Formula & Functional & Stretched C-H bond length in the TS geometry (bond breaking) [angstrom] & Length of the forming H-O bond in the transition state [angstrom] & ν$_{imag}$ of the transition state (magnitude, slab frozen) [cm-1] & q$_{ads}$(TS), net Bader charge [e] & ZPE correction to E$_a$,fwd [eV] \\
\hline
CHCHCCH$_2$O* + O* → CCHCCH$_2$O* + OH* step on the (10$\bar{1}$1) surface of Ru & rev-vdW-DF2 & 1.40 & 1.25 & 1538 & -1.76 & -0.14 \\